Computed values

Crystal, Symmetry, Case, Functional, Remark, Result
ScAl₃, Pm3̄m, "freestanding (100) thin film (t = 0.61 nm), 3 atomic layers, both faces Al-terminated, with 6 F atoms/nm² adsorbed in an ordered layer on the top face, 300 K, current along [011]", r2SCAN meta-GGA, not checked against measurements, ballistic Landauer conductance per width 4.94 G₀/nm; ballistic Landauer conductance per cross-sectional area G/A 0.624 ×10¹⁵ S/m²; (G_bal/A)/(G_bal/A)_bulk 1.09; σ/σ_bulk (same constant τ) 0.878; ballistic conductance relative to the clean film along the same crystal direction 0.909
Rh, Fm3̄m, "freestanding (110) thin film (t = 1.21 nm), 9 atomic layers, 300 K, current along [1-10]", RPBE on rescaled r2SCAN geometries, not checked against measurements; functionals differ widely on its moments, ballistic conductance per width G/W at -0.2 eV relative to the Fermi level 24.8 G₀/nm; ballistic conductance per width G/W at -0.1 eV relative to the Fermi level 25.6 G₀/nm; ballistic conductance per width G/W at +0.1 eV relative to the Fermi level 27.0 G₀/nm; ballistic conductance per width G/W at +0.2 eV relative to the Fermi level 29.2 G₀/nm
Ir, Fm3̄m, "freestanding (111) thin film (t = 1.11 nm), 5 atomic layers, with 7.8 Cl atoms/nm² adsorbed in an ordered layer on the top face, 300 K, current along [10-1]", RPBE on rescaled r2SCAN geometries, not checked against measurements; the adsorbed atoms are so close that they probably repel and overlap, ballistic Landauer conductance per width 21.3 G₀/nm; ballistic Landauer conductance per cross-sectional area G/A 1.47 ×10¹⁵ S/m²; (G_bal/A)/(G_bal/A)_bulk 0.737; σ/σ_bulk (same constant τ) 0.485; ballistic conductance relative to the clean film along the same crystal direction 0.818
Cu, Fm-3m, "free-standing 2.32 nm thick (100) film, 13 atomic layers, 300 K, current along [001]", PBEsol on rescaled r2SCAN geometries, not checked against measurements, ballistic conductance per width G/W at -0.2 eV relative to the Fermi level 30.8 G₀/nm; ballistic conductance per width G/W at -0.1 eV relative to the Fermi level 31.4 G₀/nm; ballistic conductance per width G/W at +0.1 eV relative to the Fermi level 32.3 G₀/nm; ballistic conductance per width G/W at +0.2 eV relative to the Fermi level 33.0 G₀/nm